First-principles data

bare TiC(100) against amorphous SiO$_{2}$ terminated by 4.1 OH per nm², initial uptake of HfCl4 after the inhibitor butanethiol (100 Pa; a layer with a one-molecule gap in each cell wherever it stays), under 10 Pa of precursor | transition-state theory on rev-vdW-DF2//r²SCAN+rVV10 (no better than guessing on published processes) (remark: this method missed its lab check on sticking probabilities; first steps on ideal surfaces, not a film's selectivity; one patch of a glass that a learned potential made; the slab has a lower form; this approach missed its lab check on selectivity) | log₁₀ of the uptake-rate ratio of TiC(100) to SiO$_{2}$ at 150 °C 0.1 | log₁₀ of the uptake-rate ratio of TiC(100) to SiO$_{2}$ at 250 °C 0.4 | log₁₀ of the uptake-rate ratio of TiC(100) to SiO$_{2}$ at 350 °C 1